C on O's site near the interface of amorphous Al2O3 on amorphous InGaZnO4, 1.2 Å into the amorphous InGaZnO4 from interface 1 by HISS (remark: one site in one model; one charge is only metastable; the glass itself may hold the carrier; its depth differs with its charge; the same calculation in HSE06 missed its lab check) => ε(-1/-2) − E_VBM, a-InGaZnO4 4.49 eV
V_O–N complex (2 N in place of 2 O next to the vacancy) near the a-SiO2/a-InGaZnO4 interface in model 2, 0.4 Å into the a-SiO2 from interface 1 by r2SCAN (remark: one site in one model; one charge is only metastable; includes a wider rearrangement of the stack; the same calculation in HSE06 missed its lab check) => ε(0/-1) − E_VBM, a-InGaZnO4 3.79 eV, ε(0/-2) − E_VBM, a-InGaZnO4 2.87 eV